Q: What does PBEsol+SOC give for Al2AsSb (P-4m2) (biaxially strained by +1% in the (001) plane)?
A: The lowest optical phonon at the zone centre (negative if imaginary) is 74.68 cm⁻¹.